Simulation summary

outward migration of hydrogen at Ru(10-11), re-emergence of the weakest-bound H (15.1 nm⁻², 10/cell) from the most stable site up to 2.15 Å under the surface to the most stable surface site, other adatoms remaining on top, no tunneling by BEEF-vdW + harmonic transition-state theory on rescaled rev-vdW-DF2 geometries and vibrations (remark: not checked against measurements; the saddle leads to a state with another adatom moved) => log₁₀ k (T = 200 °C, k in s⁻¹) 7.9, log₁₀ k (T = 300 °C, k in s⁻¹) 8.8, log₁₀ k (T = 400 °C, k in s⁻¹) 9.5
inward diffusion of N at the Al/Rh-terminated RhAl(110) surface, 1.3 N atoms/nm², from its most stable site on the surface to that up to 2.15 Å deep by rev-vdW-DF2 + harmonic transition-state theory (remark: not checked against measurements) => log₁₀ k (T = 200 °C, k in s⁻¹) -5.6, log₁₀ k (T = 300 °C, k in s⁻¹) -2.5, log₁₀ k (T = 400 °C, k in s⁻¹) -0.2
diffusion of subsurface F toward the Al-terminated θ-CuAl2(001) surface, subsurface (up to 2.15 Å deep) → surface, most stable site of each, for the weakest-bound F at 9.6 atoms/nm² (7/cell), others still adsorbed by BEEF-vdW + harmonic transition-state theory on rescaled rev-vdW-DF2 geometries and vibrations (remark: not checked against measurements; the layer reconstructs the surface, and other reconstructions may be lower; a whole plane shifted sideways, so it may depend on the slab's size; metastable, as a structure with a displaced host atom lies lower; the saddle leads to a state with a displaced host atom) => log₁₀ k (T = 200 °C, k in s⁻¹) 9.1, log₁₀ k (T = 300 °C, k in s⁻¹) 9.8, log₁₀ k (T = 400 °C, k in s⁻¹) 10.2
ZnSnO3 in non-crystalline form, reaction Zn-O + H2 → Zn-H + H-O of one molecule with one Zn-O bond, at a single typical bond 2.07 Å long, where the attacked zinc has 4 Zn–O bonds and the leaving oxygen has 3 O–Zn and 1 O–Sn bonds, the reacting one at 80°, 109° and 125° to the others by transition-state theory on r2SCAN+rVV10 (remark: not checked against measurements; a learned potential made the glass; other bonds change too; may be several orders of magnitude too high; the search is unsure in glasses with a metal; reducing the cations instead may be far more favourable; includes the molecule's move from another atom, where it may react more easily; a higher saddle may lie on the way; no tunnelling or back reaction) => log10 of the first-order rate constant in s⁻¹ at 25 °C for a molecule adjacent to the bond -6.3
inward N transport at the C54-TiSi2(131) surface terminated by both Si and Ti, axes a < b < c, the most weakly bound atom of an adsorbed layer of 9.5 N atoms/nm² (7 per cell), with the others left on the surface, from its most stable site up to 2.15 Å deep to that 2.15 to 4.3 Å deep by BEEF-vdW + harmonic transition-state theory on rescaled rev-vdW-DF2 geometries and vibrations (remark: not checked against measurements; the layer reconstructs the surface, and other reconstructions may be lower) => log₁₀ k (T = 200 °C, k in s⁻¹) -8.9, log₁₀ k (T = 300 °C, k in s⁻¹) -5.1, log₁₀ k (T = 400 °C, k in s⁻¹) -2.4
GeSe in non-crystalline form, reaction Ge-Ge + NH3 → Ge-NH2 + H-Ge of one molecule with one Ge-Ge bond, at one representative 2.47 Å bond, attacked Ge coordinated to 2 Se and 2 Ge, leaving Ge coordinated to 2 Se and 2 Ge at 91°, 102° and 151° to that bond by transition-state theory on r2SCAN+rVV10 (remark: not checked against measurements; a learned potential made the glass; may be several orders of magnitude too high; no tunnelling or back reaction) => log10 of the first-order rate constant in s⁻¹ at 25 °C for a molecule adjacent to the bond -21.7, reaction rate per bond at 25 °C in equilibrium with a gas reservoir at 1 bar (log10 of the value in s⁻¹) -29.6
outward migration of boron at Rh(100), B coverage 1.7 nm⁻², lowest-energy subsurface site (depth ≤ 2.15 Å) → lowest-energy adsorption site by rev-vdW-DF2 + harmonic transition-state theory (remark: not checked against measurements) => log₁₀ k (T = 200 °C, k in s⁻¹) 11.3, log₁₀ k (T = 300 °C, k in s⁻¹) 11.7, log₁₀ k (T = 400 °C, k in s⁻¹) 12.0
B out-diffusion at the ferromagnetic Ni(111) surface, B coverage 2.1 nm⁻², lowest-energy subsurface site (depth ≤ 2.15 Å) → lowest-energy adsorption site by BEEF-vdW + harmonic transition-state theory on rescaled rev-vdW-DF2 geometries and vibrations (remark: not checked against measurements) => log₁₀ k (T = 200 °C, k in s⁻¹) -2.3, log₁₀ k (T = 300 °C, k in s⁻¹) 0.5, log₁₀ k (T = 400 °C, k in s⁻¹) 2.4
near-surface N diffusion into the Si-terminated (112) slab of tetragonal WSi2, initial state: most stable subsurface site down to 2.15 Å, final state: most stable site 2.15–4.3 Å deep, moving atom: the most weakly adsorbed of 8 N per cell (9.7 nm⁻²), others remain adsorbed by RPBE + harmonic transition-state theory on rescaled rev-vdW-DF2 geometries and vibrations (remark: not checked against measurements; the layer reconstructs the surface, and other reconstructions may be lower) => log₁₀ k (T = 200 °C, k in s⁻¹) -19.0, log₁₀ k (T = 300 °C, k in s⁻¹) -13.4, log₁₀ k (T = 400 °C, k in s⁻¹) -9.5
Zn2SiO4 in non-crystalline form, reaction Si-O + NH3 → Si-NH2 + H-O of one molecule with one Si-O bond, reaction at Si in 4-fold O coordination, cleaving a representative 1.63 Å bond to O that is linked to 1 Si and 2 Zn at 124° and 129° to the cleaved bond by transition-state theory on r2SCAN+rVV10 (remark: not checked against measurements; a learned potential made the glass; other bonds change too; the search is unsure in glasses with a metal; includes the molecule's move from another atom, where it may react more easily; the attacked bond doesn't fully break; no tunnelling or back reaction) => log10 of the first-order rate constant in s⁻¹ at 400 °C for a molecule adjacent to the bond 1.1, log10 of the first-order rate constant in s⁻¹ at 900 °C for a molecule adjacent to the bond 6.1
hydrogenated amorphous silicon, with 10% H (modelled as H12Si108), reaction Si-Si + CH3OH → Si-OCH3 + H-Si of one molecule with one Si-Si bond, at one 2.38 Å bond picked as typical, with the attacked Si bonded to 4 Si, and the leaving Si to 4 Si at angles of 96°, 110° and 131° to the bond by transition-state theory on r2SCAN+rVV10 (remark: not checked against measurements; a learned potential made the glass; other bonds change too; may be several orders of magnitude too high; the highest of 2 saddles; no tunnelling or back reaction) => log10 of the first-order rate constant in s⁻¹ at 25 °C for a molecule adjacent to the bond -35.0
Nb2O5 in non-crystalline form, reaction Nb-O + H2 → Nb-H + H-O of one molecule with one Nb-O bond, one site selected for a low-lying transition state and product, d(Nb–O) = 1.88 Å, ∠Nb–O–Nb = 99°, attacked Nb with 5 O neighbors, leaving O with 2 Nb by transition-state theory on r2SCAN+rVV10 (remark: not checked against measurements; a learned potential made the glass; the search is unsure in glasses with a metal; reducing the cations instead may be far more favourable; the attacked bond doesn't fully break; no tunnelling or back reaction) => log10 of the first-order rate constant in s⁻¹ at 400 °C for a molecule adjacent to the bond 9.8, reaction rate per bond at 400 °C in equilibrium with a gas reservoir at 1 bar (log10 of the value in s⁻¹) -1.3, log10 of the first-order rate constant in s⁻¹ at 900 °C for a molecule adjacent to the bond 11.1, reaction rate per bond at 900 °C in equilibrium with a gas reservoir at 1 bar (log10 of the value in s⁻¹) 2.1
inward diffusion of B at the Si-terminated NiSi2(111) surface, 2.0 B atoms/nm², from its most stable site on the surface to that up to 2.58 Å deep by RPBE + harmonic transition-state theory on rescaled rev-vdW-DF2 geometries and vibrations (remark: not checked against measurements; a lower route may have been missed; rough, as the saddle is mainly a motion of other atoms; the saddle leads to a state with a displaced host atom) => log₁₀ k (T = 200 °C, k in s⁻¹) 5.4, log₁₀ k (T = 300 °C, k in s⁻¹) 6.7, log₁₀ k (T = 400 °C, k in s⁻¹) 7.6
non-crystalline SiOₓ of composition x = 1.5 (Si44O66 cell), reaction Si-O + H2 → Si-H + H-O of one molecule with one Si-O bond, at a typical Si–O–Si linkage of 156°, breaking bond 1.6 Å, target Si bonded to 4 O, leaving O to 2 Si by transition-state theory on r2SCAN+rVV10 (remark: not checked against measurements; the glass is a bond-switching model; may be several orders of magnitude too high; the attacked bond doesn't fully break; a higher saddle may lie on the way; no tunnelling or back reaction) => log10 of the first-order rate constant in s⁻¹ at 25 °C for a molecule adjacent to the bond -27.1, reaction rate per bond at 25 °C in equilibrium with a gas reservoir at 1 bar (log10 of the value in s⁻¹) -37.4
outward migration of sulfur at Pd(111), S coverage 1.7 nm⁻², lowest-energy subsurface site (depth ≤ 2.15 Å) → lowest-energy adsorption site by BEEF-vdW + harmonic transition-state theory on rescaled rev-vdW-DF2 geometries and vibrations (remark: not checked against measurements; a host atom moved far off its site) => log₁₀ k (T = 200 °C, k in s⁻¹) 8.7, log₁₀ k (T = 300 °C, k in s⁻¹) 9.4, log₁₀ k (T = 400 °C, k in s⁻¹) 10.0
migration of the S atom deeper into CoSi2 at its Si-terminated (111) surface, 2.0 S/nm², most stable surface site → most stable subsurface site within the top 2.58 Å by BEEF-vdW + harmonic transition-state theory on rescaled rev-vdW-DF2 geometries and vibrations (remark: not checked against measurements; the thin clean slab is slightly more stable with its upper planes slid; a lower route may have been missed; the saddle leads to a state with a displaced host atom) => log₁₀ k (T = 200 °C, k in s⁻¹) -35.3, log₁₀ k (T = 300 °C, k in s⁻¹) -27.0, log₁₀ k (T = 400 °C, k in s⁻¹) -21.2